Computed values

compound & system & theory & remark & transition-state energy for polarization switching, relative to the initial polar state [meV per formula unit] \\
\hline
ZrO2:Ca (Pca2₁, 3.12% cation-site substitution, 1.56% of O sites vacant for charge balance) & (111) thin film, in-plane biaxial strain -1%, one Zr31CaO63 quasirandom supercell, homogeneous ferroelectric switching with the path passing through the tetragonal polymorph & HSE06 on r2SCAN+rVV10 geometries & not checked against measurements & 32.3 \\